DFT results

Calculations on a substitutional In impurity at the Si site (8-fold site) in BaPd6Si4 (No. 187) (substitution level 1/12) with HSE06 yield a substitution energy of 0.32 eV.
Calculations on a substitutional N impurity at the O site (site 2 of 4) in IrBi3O7 (No. 63) (substitution level 1/28) with PBEsol yield a substitution energy of 2.15 eV.
Calculations on a substitutional Ga impurity at the Ge site in LaCu3Ge2 (No. 194) (substitution level 1/12) with HSE06 yield a substitution energy of 0.07 eV.
With r²SCAN+SOC, we obtain for In substituting for Zn in La2Rh3Zn (R-3m) (1 in 4) a substitution energy of -0.01 eV.
Calculations on Ga substituting for Ge (next to 4 Ir and 5 Ni) in IrNi3Ge2 (Pmc21) (1 in 8) with BEEF-vdW (remark: doubtful: it includes the strain energy of another functional's geometry) yield a substitution energy of -0.19 eV.
With MS-B86bl, we obtain for a substitutional Sb impurity at the Mn site in MnIn2GeO6 (No. 146) (substitution level 1/4) (remark: doubtful: it includes the strain energy of another functional's geometry) a substitution energy of 3.20 eV.
With MACE-MPA-0 (machine-learned potential), we obtain for a substitutional Pb impurity at the In site (site 2 of 2) in IrIn8O8 (No. 139) (substitution level 1/16) a substitution energy of 1.17 eV.
With r2SCAN, we obtain for a substitutional Pb impurity at the Sb site in Hf6IrSb2 (No. 157) (substitution level 1/6) a substitution energy of 1.34 eV.
Calculations on a substitutional I impurity at the Te site (site 2 of 4) in AuGa5Te8 (No. 5) (substitution level 1/16) with PET-MAD-S 1.6+D3(BJ) (machine-learned potential) yield a substitution energy of -0.14 eV.
Calculations on a substitutional Se impurity at the Te site (next to 1 Cd and 3 Mg) in Mg3Cd3S4Te2 (No. 156) (substitution level 1/8) with PET-OMat-S (machine-learned potential) yield a substitution energy of -0.84 eV.
With optB88-vdW, we obtain for a substitutional Hf impurity at the Zr site (4-fold site) in Zr3Ge2 (No. 127) (substitution level 1/18) (remark: doubtful: it includes the strain energy of another functional's geometry) a substitution energy of 0.08 eV.
With BLYP, we obtain for Pt substituting for Ir (site 1 of 3) in Ca2Ir4InGe3 (C222) (1 in 12) (remark: doubtful: it includes the strain energy of another functional's geometry) a substitution energy of -0.16 eV.
With vdW-DF3-opt2, we obtain for a substitutional Zr impurity at the Sr site in SrNiSn3 (No. 107) (substitution level 1/5) (remark: doubtful: it includes the strain energy of another functional's geometry) a substitution energy of 2.32 eV.
Calculations on a substitutional Sb impurity at the Ge site in GeClBr (No. 31) (substitution level 1/8) with rev-vdW-DF2 (remark: doubtful: it relaxed to a cell whose proportions differ from the given one's by over 8%) yield a substitution energy of 1.35 eV.
Calculations on a substitutional In impurity at the Zn site (6-fold site) in ScZn2 (No. 194) (substitution level 1/24) with r2SCAN yield a substitution energy of 0.08 eV.
Calculations on a substitutional Mg impurity at the Al site (site 4 of 4) in In3Al4As4Sb3 (No. 8) (substitution level 1/12) with HSE06 (remark: doubtful: the k-mesh, or the interpolation on it, may be too coarse) yield a substitution energy of 0.48 eV.
With SevenNet-0+D3(BJ) (machine-learned potential), we obtain for S substituting for N (next to 4 Hf) in LaCuHf2N4 (Cmcm) (1 in 16) a substitution energy of 0.13 eV.
With PBEsol+D3, we obtain for a substitutional Bi impurity at the Sb site (site 3 of 3) in In6P2AsSb3 (No. 6) (substitution level 1/6) (remark: doubtful: it includes the strain energy of another functional's geometry) a substitution energy of 0.37 eV.
With r2SCAN, we obtain for a substitutional Si impurity at the Ga site in Ta10Ga6C (No. 162) (substitution level 1/12) a substitution energy of -0.88 eV.
With PBEsol, we obtain for a substitutional Nb impurity at the Ti site in Ti2VMo2 (No. 166) (substitution level 1/14) a substitution energy of 0.03 eV.
With PBEsol, we obtain for a substitutional Ir impurity at the Rh site in Mn3Rh2Se8 (No. 12) (substitution level 1/4) (remark: not the ground state) a substitution energy of 0.58 eV.
Calculations on a substitutional P impurity at the S site in potassium bisulfide (No. 63) (substitution level 1/8) with PBEsol+D3(BJ) (remark: doubtful: it includes the strain energy of another functional's geometry) yield a substitution energy of 3.13 eV.
With rev-vdW-DF2, we obtain for Cl substituting for S (next to 2 Hg and 2 Zn) in HgZn5S3Se3 (Pm) (1 in 6) (remark: doubtful: it includes the strain energy of another functional's geometry) a substitution energy of 0.59 eV.
Calculations on a substitutional Ga impurity at the Sn site (next to 2 Ag, 6 Cu and 4 Ni) in Ni4AgCu4Sn3 (No. 8) (substitution level 1/9) with PBEsol yield a substitution energy of -0.40 eV.